| crystal | system | functional | remark | result |
|---|---|---|---|---|
| a-InGaZnO (In:Ga:Zn = 1:4:1) | O atom (neighbours Ga at 1.85 Å (which has 5 O), Ga at 1.85 Å (5 O), In at 2.07 Å (5 O); 3.45 Å from the defect) at interstitial H (charge -1; as H on metal; nearest metals In at 1.8 Å, Ga at 2.2 Å, Ga at 2.5 Å, Ga at 2.7 Å and In at 2.8 Å) | DFT (r2SCAN) | not checked against measurements; a learned potential made the glass; usually not the lowest form at this charge; includes a lasting rearrangement of the glass; without the cell's charged background, about 0.2 eV higher per unit of positive charge; with the core hole its sign may differ | O 1s binding energy shift in the initial-state approximation, relative to the O mean in the pristine film -0.28 eV; O 1s binding energy shift in the initial-state approximation, relative to the same atom without the defect -0.52 eV |
| a-InGaZnO (In:Ga:Zn = 1:1:2) | O atom (bonded to 1 In, 1 Ga and 2 Zn; 3.92 Å from the defect) at an O vacancy (charge 0; the missing O was bonded to 1 In and 2 Zn; nearest metals Zn at 1.9 Å, Zn at 2.0 Å, Ga at 2.7 Å, In at 2.7 Å and Zn at 3.5 Å) | DFT (r2SCAN) | not checked against measurements; a learned potential made the glass; with the core hole its sign may differ | O 1s binding energy shift in the initial-state approximation, relative to the O mean in the pristine film 0.36 eV; O 1s binding energy shift in the initial-state approximation, relative to the same atom without the defect 0.12 eV |
| indium gallium oxide (amorphous, 1 In per 5 Ga) | O atom (bonded to 1 In and 3 Ga; 2.82 Å from the defect) at an O vacancy holding one H (charge +1; as H on metal; the missing O was bonded to 3 Ga; nearest metals Ga at 2.0 Å, Ga at 2.1 Å, Ga at 2.2 Å, In at 3.5 Å and In at 3.7 Å) | DFT (r2SCAN) | not checked against measurements; a learned potential made the glass; without the cell's charged background, about 0.2 eV higher per unit of positive charge; with the core hole its sign may differ | O 1s binding energy shift in the initial-state approximation, relative to the O mean in the pristine film 1.02 eV; O 1s binding energy shift in the initial-state approximation, relative to the same atom without the defect -0.08 eV |
| amorphous In-Zn oxide (In:Zn = 1:5) | O atom (bonded to 3 Zn; to 4 Zn without the defect; 3.85 Å from the defect) at an O vacancy with one H 3.5 Å away (charge -1; as H on metal; the missing O was bonded to 1 In and 3 Zn; the metals nearest to the vacant site are In at 1.6 Å, Zn at 1.9 Å, Zn at 2.6 Å, Zn at 2.6 Å and Zn at 3.0 Å) | DFT (r2SCAN) | not checked against measurements; a learned potential made the glass; metals trap two of the electrons, and in HSE06 such forms are almost never as stable as charge +1; includes a lasting rearrangement of the glass; without the cell's charged background, about 0.2 eV higher per unit of positive charge; with the core hole its sign may differ | O 1s binding energy shift in the initial-state approximation, relative to the O mean in the pristine film -0.69 eV; O 1s binding energy shift in the initial-state approximation, relative to the same atom without the defect -0.07 eV |
| gallium zinc oxide (amorphous, 5 Ga per 1 Zn) | O atom (bonded to 3 Ga; 3.60 Å from the defect) at interstitial H (charge -1; as a hydroxyl; nearest metals Ga at 2.3 Å, Ga at 2.4 Å, Ga at 2.6 Å, Ga at 2.7 Å and Zn at 3.1 Å) | DFT (r2SCAN) | not checked against measurements; a learned potential made the glass; metals trap two of the electrons; without the cell's charged background, about 0.2 eV higher per unit of positive charge; with the core hole its sign may differ | O 1s binding energy shift in the initial-state approximation, relative to the O mean in the pristine film 0.45 eV; O 1s binding energy shift in the initial-state approximation, relative to the same atom without the defect -0.02 eV |
| a-InGaZnO (In:Ga:Zn = 3:1:1) | O atom (bonded to 2 In, 1 Ga and 1 Zn; to 1 In, 1 Ga and 1 Zn without the defect; 2.96 Å from the defect) at an O vacancy holding two H (charge +2; as one H on metal and a hydroxyl; the missing O was bonded to 4 In; nearest metals In at 2.1 Å, In at 2.5 Å, In at 2.6 Å, In at 3.1 Å and In at 3.7 Å) | DFT (r2SCAN) | not checked against measurements; a learned potential made the glass; without the cell's charged background, about 0.2 eV higher per unit of positive charge; with the core hole its sign may differ | O 1s binding energy shift in the initial-state approximation, relative to the O mean in the pristine film 0.64 eV; O 1s binding energy shift in the initial-state approximation, relative to the same atom without the defect 0.91 eV |
| indium zinc oxide (amorphous, 2 In per 1 Zn) | O atom (bonded to 3 In; 3.74 Å from the defect) at an O vacancy (charge 0; the missing O was bonded to 3 In; nearest metals In at 1.7 Å, In at 2.3 Å, In at 2.5 Å, In at 3.0 Å and In at 3.2 Å) | DFT (r2SCAN) | not checked against measurements; a learned potential made the glass; the structure isn't a minimum in HSE06; with the core hole its sign may differ | O 1s binding energy shift in the initial-state approximation, relative to the O mean in the pristine film 0.18 eV; O 1s binding energy shift in the initial-state approximation, relative to the same atom without the defect 0.05 eV |
| a-InGaZnO (In:Ga:Zn = 1:3:6) | O atom (bonded to 1 In and 3 Zn; 2.88 Å from the defect) at an O vacancy (charge +2; the missing O was bonded to 1 Ga and 3 Zn; nearest metals Ga at 2.0 Å, Zn at 2.1 Å, Zn at 2.7 Å, Zn at 2.8 Å and Ga at 3.4 Å) | DFT (r2SCAN) | not checked against measurements; a learned potential made the glass; without the cell's charged background, about 0.2 eV higher per unit of positive charge; with the core hole its sign may differ | O 1s binding energy shift in the initial-state approximation, relative to the O mean in the pristine film 0.28 eV; O 1s binding energy shift in the initial-state approximation, relative to the same atom without the defect -0.03 eV |
| a-InGaZnO (In:Ga:Zn = 2:1:3) | O atom (bonded to 1 In, 1 Ga and 2 Zn; 2.80 Å from the defect) at interstitial H (charge -1; as a hydroxyl; nearest metals Zn at 2.3 Å, Zn at 2.4 Å, Ga at 2.7 Å, Zn at 2.9 Å and Ga at 3.0 Å) | DFT (r2SCAN) | not checked against measurements; a learned potential made the glass; it may ionize in a larger cell; metals trap two of the electrons, and in HSE06 such forms are almost never as stable as charge +1; without the cell's charged background, about 0.2 eV higher per unit of positive charge; with the core hole its sign may differ | O 1s binding energy shift in the initial-state approximation, relative to the O mean in the pristine film -0.29 eV; O 1s binding energy shift in the initial-state approximation, relative to the same atom without the defect -0.41 eV |
| gallium zinc oxide (amorphous, 2 Ga per 1 Zn) | O atom (bonded to 3 Ga; 3.74 Å from the defect) at interstitial H (charge -1; as a hydroxyl; nearest metals Zn at 2.3 Å, Ga at 2.4 Å, Zn at 2.9 Å, Ga at 2.9 Å and Ga at 3.1 Å) | DFT (r2SCAN) | not checked against measurements; a learned potential made the glass; metals trap two of the electrons; includes a lasting rearrangement of the glass; without the cell's charged background, about 0.2 eV higher per unit of positive charge; with the core hole its sign may differ | O 1s binding energy shift in the initial-state approximation, relative to the O mean in the pristine film -0.69 eV; O 1s binding energy shift in the initial-state approximation, relative to the same atom without the defect -0.29 eV |
| indium gallium oxide (amorphous, 1 In per 2 Ga) | O atom (bonded to 1 In and 2 Ga; to 1 In and 3 Ga without the defect; 1.88 Å from the defect) at an O vacancy (charge +2; the missing O was bonded to 1 In and 2 Ga; nearest metals Ga at 2.0 Å, Ga at 2.3 Å, In at 2.5 Å, Ga at 2.9 Å and Ga at 3.1 Å) | DFT (r2SCAN) | not checked against measurements; a learned potential made the glass; without the cell's charged background, about 0.2 eV higher per unit of positive charge; with the core hole its sign may differ | O 1s binding energy shift in the initial-state approximation, relative to the O mean in the pristine film 0.28 eV; O 1s binding energy shift in the initial-state approximation, relative to the same atom without the defect 0.19 eV |
| amorphous In-Ga-Zn oxide (In:Ga:Zn = 5:1:6) | O atom (bonded to 1 Ga and 3 Zn; 3.68 Å from the defect) at an O vacancy (charge 0; the missing O was bonded to 2 In and 2 Zn; nearest metals In at 1.8 Å, In at 1.9 Å, Zn at 2.0 Å, Zn at 2.6 Å and Ga at 3.7 Å) | DFT (r2SCAN) | not checked against measurements; a learned potential made the glass; with the core hole its sign may differ | O 1s binding energy shift in the initial-state approximation, relative to the O mean in the pristine film -0.53 eV; O 1s binding energy shift in the initial-state approximation, relative to the same atom without the defect -0.27 eV |
| indium zinc oxide (amorphous, 1 In per 2 Zn) | O atom (bonded to 4 Zn; 3.79 Å from the defect) at interstitial H (charge -1; as a hydroxyl; nearest metals Zn at 2.5 Å, Zn at 2.6 Å, Zn at 2.6 Å, In at 2.7 Å and In at 2.7 Å) | DFT (r2SCAN) | not checked against measurements; a learned potential made the glass; it may ionize in a larger cell; metals trap two of the electrons, and in HSE06 such forms are almost never as stable as charge +1; includes a lasting rearrangement of the glass; without the cell's charged background, about 0.2 eV higher per unit of positive charge; with the core hole its sign may differ | O 1s binding energy shift in the initial-state approximation, relative to the O mean in the pristine film 0.25 eV; O 1s binding energy shift in the initial-state approximation, relative to the same atom without the defect 0.09 eV |
| gallium zinc oxide (amorphous, 1 Ga per 1 Zn) | O atom (bonded to 2 Ga and 1 Zn; 2.55 Å from the defect) at interstitial H (charge +1; as a hydroxyl; nearest metals Ga at 2.4 Å, Zn at 2.7 Å, Ga at 2.8 Å, Zn at 2.8 Å and Ga at 3.4 Å) | DFT (r2SCAN) | not checked against measurements; a learned potential made the glass; without the cell's charged background, about 0.2 eV higher per unit of positive charge; with the core hole its sign may differ | O 1s binding energy shift in the initial-state approximation, relative to the O mean in the pristine film 0.19 eV; O 1s binding energy shift in the initial-state approximation, relative to the same atom without the defect 0.08 eV |
| amorphous-phase Ga2O3 | O atom (bonded to 3 Ga; 2.38 Å from the defect) at an O vacancy with one H 2.1 Å away (charge -1; as H on metal; the missing O was bonded to 3 Ga; the metals nearest to the vacant site are Ga at 1.4 Å, Ga at 1.6 Å, Ga at 2.2 Å, Ga at 3.2 Å and Ga at 3.6 Å) | DFT (r2SCAN) | not checked against measurements; a learned potential made the glass; metals trap two of the electrons; without the cell's charged background, about 0.2 eV higher per unit of positive charge; with the core hole its sign may differ | O 1s binding energy shift in the initial-state approximation, relative to the O mean in the pristine film -0.28 eV; O 1s binding energy shift in the initial-state approximation, relative to the same atom without the defect -0.13 eV |
| a-InGaZnO (In:Ga:Zn = 2:1:2) | O atom (bonded to 2 In and 2 Zn; 3.59 Å from the defect) at an O vacancy holding one H (charge +1; as H on metal; the missing O was bonded to 3 In and 1 Zn; nearest metals In at 1.8 Å, Zn at 2.0 Å, In at 2.2 Å, Ga at 3.5 Å and Zn at 3.7 Å) | DFT (r2SCAN) | not checked against measurements; a learned potential made the glass; includes a lasting rearrangement of the glass; without the cell's charged background, about 0.2 eV higher per unit of positive charge; with the core hole its sign may differ | O 1s binding energy shift in the initial-state approximation, relative to the O mean in the pristine film 0.12 eV; O 1s binding energy shift in the initial-state approximation, relative to the same atom without the defect -0.11 eV |
| a-InGaZnO (In:Ga:Zn = 3:2:1) | O atom (bonded to 1 In, 1 Ga and 1 Zn; 3.31 Å from the defect) at an O vacancy (charge 0; the missing O was bonded to 3 In; nearest metals In at 1.7 Å, In at 2.0 Å, In at 2.3 Å, Ga at 3.0 Å and Ga at 3.5 Å) | DFT (r2SCAN) | not checked against measurements; a learned potential made the glass; with the core hole its sign may differ | O 1s binding energy shift in the initial-state approximation, relative to the O mean in the pristine film -0.18 eV; O 1s binding energy shift in the initial-state approximation, relative to the same atom without the defect 0.02 eV |
| amorphous In-Ga-Zn oxide (In:Ga:Zn = 2:3:1) | O atom (bonded to 2 In and 1 Ga; 3.22 Å from the defect) at interstitial H (charge -1; as H on metal; nearest metals Ga at 1.7 Å, Zn at 1.8 Å, Ga at 2.7 Å, Ga at 3.1 Å and In at 3.2 Å) | DFT (r2SCAN) | not checked against measurements; a learned potential made the glass; usually not the lowest form at this charge; without the cell's charged background, about 0.2 eV higher per unit of positive charge; with the core hole its sign may differ | O 1s binding energy shift in the initial-state approximation, relative to the O mean in the pristine film 0.04 eV; O 1s binding energy shift in the initial-state approximation, relative to the same atom without the defect 0.08 eV |
| amorphous-phase InGaZnO4 | O atom (neighbours Ga at 1.85 Å (which has 3 O), Zn at 1.87 Å (4 O), In at 2.05 Å (5 O); 3.52 Å from the defect) at an O vacancy holding one H (charge -1; as H on metal; the missing O was bonded to 1 In, 2 Ga and 1 Zn; nearest metals Zn at 1.9 Å, Ga at 1.9 Å, In at 2.5 Å, Ga at 2.9 Å and Ga at 3.1 Å) | DFT (r2SCAN) | not checked against measurements; a learned potential made the glass; it may ionize in a larger cell; metals trap two of the electrons, and in HSE06 such forms are almost never as stable as charge +1; includes a lasting rearrangement of the glass; without the cell's charged background, about 0.2 eV higher per unit of positive charge; with the core hole its sign may differ | O 1s binding energy shift in the initial-state approximation, relative to the O mean in the pristine film -0.60 eV; O 1s binding energy shift in the initial-state approximation, relative to the same atom without the defect -0.43 eV |
| indium gallium oxide (amorphous, 3 In per 1 Ga) | O atom (neighbours Ga at 2.02 Å (which has 5 O), In at 2.19 Å (5 O), In at 2.30 Å (6 O), In at 2.37 Å (6 O)), defect-free, quenched sample 6 | DFT (r2SCAN) | not checked against measurements; a learned potential made the glass | O 1s binding energy shift in the initial-state approximation, relative to the O mean in the pristine film 0.39 eV |
| amorphous In-Ga-Zn oxide (In:Ga:Zn = 1:2:1) | O atom (bonded to 2 Ga and 1 Zn; 3.52 Å from the defect) at interstitial H (charge +1; as a hydroxyl; nearest metals Ga at 2.3 Å, Ga at 2.4 Å, In at 2.8 Å, Ga at 2.9 Å and In at 3.0 Å) | DFT (r2SCAN) | not checked against measurements; a learned potential made the glass; includes a lasting rearrangement of the glass; without the cell's charged background, about 0.2 eV higher per unit of positive charge; with the core hole its sign may differ | O 1s binding energy shift in the initial-state approximation, relative to the O mean in the pristine film -0.15 eV; O 1s binding energy shift in the initial-state approximation, relative to the same atom without the defect 0.19 eV |
| a-InGaZnO (In:Ga:Zn = 5:1:3) | O atom (bonded to 2 In and 2 Zn; 3.63 Å from the defect) at an O vacancy holding one H (charge -1; as H on metal; the missing O was bonded to 1 In, 1 Ga and 1 Zn; nearest metals Zn at 1.5 Å, In at 2.1 Å, Ga at 2.5 Å, Zn at 3.3 Å and Zn at 3.4 Å) | DFT (r2SCAN) | not checked against measurements; a learned potential made the glass; it may ionize in a larger cell; metals trap two of the electrons, and in HSE06 such forms are almost never as stable as charge +1; without the cell's charged background, about 0.2 eV higher per unit of positive charge; with the core hole its sign may differ | O 1s binding energy shift in the initial-state approximation, relative to the O mean in the pristine film -0.58 eV; O 1s binding energy shift in the initial-state approximation, relative to the same atom without the defect -0.27 eV |
| amorphous Al2O3 on amorphous InGaZnO4 | model's only O atom bonded to three Al and one In in the amorphous Al2O3 in a stack | PBEsol on HSE06 geometries | atoms' shifts narrowly missed their lab check; one small model of the interface | initial-state O 1s core-level shift relative to the mean line inside amorphous Al2O3 -0.06 eV |
| gallium zinc oxide (amorphous, 1 Ga per 5 Zn) | O atom (bonded to 4 Zn; 3.91 Å from the defect) at interstitial H (charge +1; as a hydroxyl; nearest metals Zn at 2.4 Å, Ga at 2.5 Å, Zn at 2.6 Å, Zn at 2.6 Å and Zn at 2.8 Å) | DFT (r2SCAN) | not checked against measurements; a learned potential made the glass; includes a lasting rearrangement of the glass; without the cell's charged background, about 0.2 eV higher per unit of positive charge; with the core hole its sign may differ | O 1s binding energy shift in the initial-state approximation, relative to the O mean in the pristine film 0.16 eV; O 1s binding energy shift in the initial-state approximation, relative to the same atom without the defect 0.10 eV |
| indium gallium oxide (amorphous, 2 In per 1 Ga) | O atom (bonded to 3 In and 1 Ga; 3.25 Å from the defect) at an O vacancy holding one H (charge -1; as H on metal; the missing O was bonded to 1 In and 2 Ga; nearest metals Ga at 1.8 Å, Ga at 2.0 Å, In at 2.4 Å, Ga at 2.8 Å and In at 3.1 Å) | DFT (r2SCAN) | not checked against measurements; a learned potential made the glass; it may ionize in a larger cell; metals trap two of the electrons, and in HSE06 such forms are almost never as stable as charge +1; without the cell's charged background, about 0.2 eV higher per unit of positive charge; with the core hole its sign may differ | O 1s binding energy shift in the initial-state approximation, relative to the O mean in the pristine film 0.26 eV; O 1s binding energy shift in the initial-state approximation, relative to the same atom without the defect -0.26 eV |
| amorphous In-Zn oxide (In:Zn = 5:1) | O atom (bonded to 3 In; 3.72 Å from the defect) at interstitial H (charge +1; as a hydroxyl; nearest metals In at 2.4 Å, In at 2.6 Å, Zn at 2.8 Å, In at 2.8 Å and In at 2.8 Å) | DFT (r2SCAN) | not checked against measurements; a learned potential made the glass; without the cell's charged background, about 0.2 eV higher per unit of positive charge; with the core hole its sign may differ | O 1s binding energy shift in the initial-state approximation, relative to the O mean in the pristine film -0.01 eV; O 1s binding energy shift in the initial-state approximation, relative to the same atom without the defect 0.30 eV |
| indium zinc oxide (amorphous, 1 In per 1 Zn) | O atom (bonded to 1 In and 3 Zn; 3.33 Å from the defect) at interstitial H (charge -1; as a hydroxyl; nearest metals Zn at 2.4 Å, Zn at 2.5 Å, Zn at 2.6 Å, Zn at 2.8 Å and In at 3.3 Å) | DFT (r2SCAN) | not checked against measurements; a learned potential made the glass; it may ionize in a larger cell; metals trap two of the electrons, and in HSE06 such forms are almost never as stable as charge +1; without the cell's charged background, about 0.2 eV higher per unit of positive charge; with the core hole its sign may differ | O 1s binding energy shift in the initial-state approximation, relative to the O mean in the pristine film -0.41 eV; O 1s binding energy shift in the initial-state approximation, relative to the same atom without the defect 0.00 eV |